Calculated properties

Crystal & Space group & Functional & Result \\
\hline
Hf$_6$CrAl$_2$ intermetallic & P$\bar{6}$2m & DFT-r2SCAN & N(E$_F$) including spin-orbit coupling 0.77 per eV per atom; cohesive energy with SOC 5.38 eV/atom \\
Hg$_3$ZrSe$_2$Cl$_6$ & P2$_1$/c & r²SCAN+rVV10 & single-crystal elastic constant C46 -5.1 GPa \\
Mg2MnO3 & P-3m1 & r²SCAN+U & single-crystal elastic constant C11 311 GPa; single-crystal elastic constant C12 88.8 GPa; single-crystal elastic constant C13 82.8 GPa; single-crystal elastic constant C33 342 GPa; single-crystal elastic constant C44 94.0 GPa; single-crystal elastic constant C14 -16.5 GPa \\
Pd5Cu4Au & P4/mmm & DFT-r2SCAN & real dielectric function ε$_1$(633 nm) -8.2; optical dielectric constant (imaginary part, 633 nm) 19 \\
lithium gallium fluoride (Li$_3$GaF$_6$) & Pna2$_1$ & DFT-r2SCAN & electron band mass 0.76 m_e \\
Ca$_2$RhZn$_6$ intermetallic & P$\bar{3}$m1 & DFT-r2SCAN & electric field gradient (EFG) V$_{zz}$ at zinc nuclei -3.78 ×10²¹ V/m²; asymmetry parameter η of the Zn EFG tensor 0.31; size of the Zn NMR quadrupolar coupling C$_Q$ 11.1 MHz; highest-frequency Zn NQR line 3.28 MHz \\
potassium tantalum vanadium oxide (K$_2$TaVO$_6$) & P4mm & DFT-r2SCAN & formation energy from the elements -2.7 eV/atom \\
calcium nickel silicide (Ca$_2$Ni$_3$Si$_5$) & Ibam & DFT-r2SCAN & average volume of calcium atoms by Bader partitioning 12.2 Å3; average volume of nickel atoms by Bader partitioning 15.1 Å3; average volume of silicon atoms by Bader partitioning 16.3 Å3 \\
Sr3Zn8 & Immm & DFT-r2SCAN & real dielectric function ε$_1$(633 nm) -15; optical dielectric constant (imaginary part, 633 nm) 9.7 \\
iridium platinum germanide (IrPtGe$_2$) & P2$_1$/m & DFT-r2SCAN & D(E$_F$) 0.14 per eV per atom \\
Rb3Ac2BiSe6 & C2/m & r²SCAN+rVV10 & formation energy relative to the convex hull 7 meV per atom; cohesive energy E$_c$ 4.10 eV/atom; density ρ 5.59 g/cm³; formation energy with SOC -1.666 eV/atom \\
calcium indium oxide (Ca$_7$In$_3$O$_2$) & Cmmm & DFT-r2SCAN & hydrostatic bulk modulus 50.2 GPa \\